r2SCAN predicts that orthorhombic Y6CoIr (Pmc21) has an orbital-resolved DOS at EF for Y 4d (eV⁻¹ per Y atom) of 0.97, an orbital-resolved DOS at EF for Co 3d (eV⁻¹ per Co atom) of 0.57 and an orbital-resolved DOS at EF for Ir 5d (eV⁻¹ per Ir atom) of 0.22.